DFT results

| formula | system | functional | remark | result |
|---|---|---|---|---|
| aqueous reaction H3PO4 + H4O4Si2 (SMILES O[Si]1(O)O[SiH2]O1) → Si(OH)2(OSiH2OH)(OP(O)(OH)2) | 1 M in pure H2O, no dissociation, no explicit solvent waters | LC-ωPBE-D3(BJ)/SMD//B3LYP-D4 | checked against only a few measurements | G(products) − G(reactants) at 25 °C -85.6 kJ mol⁻¹ |
| near-interfacial V_Si center in a Si4O5N2-on-Si(001) stack | 0.6 Å into Si from interface 2, site bonded to 2 O and 2 Si | HSE | one site in one model; the defect moves or rebonds away from this site | net spin magnetic moment in charge state -2 0.00 μB; d_min(O-Si) across the vacancy, q = -2 1.64 angstrom |
| reaction Rh(acac)(cod)* → Rh(CH3C(O)CHC(CH2)O)(cod)* + H* on Rh(111) precovered with 2.5 CH3 per nm² | 1.57 nm² cell, acac: acetylacetonate, cod: 1,5-cyclooctadiene | optB88-vdW//rev-vdW-DF2 | the same calculation in rev-vdW-DF2 missed its lab check on clean surfaces' barriers; the layer rearranges into a higher form than its reference, and a lower one may exist; the search may have missed a lower arrangement of the layer | transition-state energy relative to the adsorbed reactant 0.59 eV |
| zinc-blende GaP | v_Ga center, charge -2, spin 1/2, about C3v symmetry, nucleus: Ga with 4 P at 2.36 to 2.37 Å, 5.93 Å from the atom with the most spin, mean of 3 alike | DD-PBE0 on HSE06 geometries | the isotropic part lacks core polarization | gallium-69 contact hyperfine constant 7.18 MHz; axial hyperfine coupling constant b of ⁶⁹Ga (with A∥ = a + 2b) 2.34 MHz |
| amorphous In-Ga-Zn oxide (In:Ga:Zn = 1:3:2) | O atom (neighbours Zn at 1.87 Å (which has 4 O), Zn at 1.97 Å (4 O), In at 2.03 Å (5 O); 3.18 Å from the defect) at an O vacancy (charge +2; the missing O was bonded to 2 In and 2 Zn; nearest metals In at 2.0 Å, In at 2.2 Å, Zn at 2.7 Å, Zn at 3.2 Å and Zn at 3.7 Å) | LAK on r²SCAN geometries | such values missed their lab check; a learned potential made the glass | ¹⁷O C_Q -3.20 MHz; quadrupolar asymmetry 0.78 |
| the gas-phase dissociative electron attachment e⁻ + HfCl3(OSiH3) → HfCl2(OSiH3)⁻ + Cl | - | CCSD(T)//ωB97X-D3(BJ) | not checked against measurements | thermochemical onset at 0 K 3.97 eV |
| Si(100)(2×1) with two F atoms per dimer (one on each Si) | etch step (*Si)2(*SiF)SiF + HF(g) → (*Si)2SiF2 + *SiHF (HF breaking the Si-Si dimer bond; biaxially strained by +2%), simulation box with 1.23 nm² in-plane area | transition-state theory on HSE06-D3(BJ)//r²SCAN+rVV10 | r2SCAN+rVV10 missed its lab check on barriers | log10 reaction rate (s⁻¹ per free site, from gas, 1 Torr, 25 °C) -17.6; log10 reaction rate (s⁻¹ per free site, from gas, 1 Torr, 250 °C) -8.7; log10 reaction rate (s⁻¹ per free site, from gas, 1 Torr, 600 °C) -3.8; base-10 logarithm of the first-order rate constant in s⁻¹ for reaction of the adsorbed reactant at 25 °C -11.3; base-10 logarithm of the first-order rate constant in s⁻¹ for reaction of the adsorbed reactant at 250 °C -1.1 |
| the reaction SiClI2* → SiI2* + Cl* on Si-terminated hexagonal MoSi2(10-11) | - | harmonic transition-state theory on r²SCAN+rVV10//rev-vdW-DF2 | the same calculation in rev-vdW-DF2 missed its lab check on barriers; the surface itself rearranges | log10 k_f(200 °C) in s⁻¹ 6.3; log10 k_f(300 °C) in s⁻¹ 7.4; log10 k_f(400 °C) in s⁻¹ 8.2; common logarithm of the rate constant of the back reaction in s⁻¹ per site, at 300 °C and unit coverages 0.7 |
| polar orthorhombic Hf0.5Zr0.5O2 (Pca2₁) with N on 3.12% of anion sites, charge-compensated by vacancies on 1.56% of O sites | (001) film, 0% biaxial strain, Hf16Zr16O61N2 SQS cell, single domain, axis 1 = long axis, axis 3 ∥ P (fluorite reference) | DFT-LDA | not checked against measurements | 33 component of the piezoelectric stress tensor e -1.26 C/m2; 31 component of the piezoelectric stress tensor e -0.97 C/m2; 32 component of the piezoelectric stress tensor e -1.34 C/m2; 15 component of the piezoelectric stress tensor e -0.11 C/m2; 24 component of the piezoelectric stress tensor e 0.72 C/m2 |
| cluster of 2 Mo atoms on freestanding single-layer MoS2 with one S vacancy per 16 top-layer S sites | most stable configuration found, no reaction with the surface | HSE06+D3(BJ)//r²SCAN+rVV10 | the same calculation in r2SCAN+rVV10 missed its lab check; rests on an intact structure that is metastable against reacting with the surface; the program warned about an electronic state; the flat form isn't level | energy released per atom on forming the adsorbed cluster from free gas-phase atoms (positive if exothermic) 3.93 eV |
| gaseous Mo(OMe)4 | name: tetramethoxomolybdenum | PBE0-D3(BJ)//ωB97X-D3(BJ) | not checked against measurements; a ground state's spin is unsure | vertical ionisation energy (VIE) 6.40 eV; ionization energy (adiabatic) 5.95 eV; adiabatic electron affinity (AEA) 0.90 eV; vertical detachment energy of the anion 2.15 eV |
| the aqueous equilibrium [TeF4(H2O)] + F⁻ ⇌ [TeF5(H2O)]⁻ | - | ωB97M-V/SMD//B3LYP-D4 with 12 explicit outer waters | this method missed its lab check; the method's mean absolute error on like measurements is 1.8 log units | log10 K_assoc at T = 25 °C 1.9; standard Gibbs energy of reaction (Δ_rG°) at 25 °C -10.7 kJ mol⁻¹ |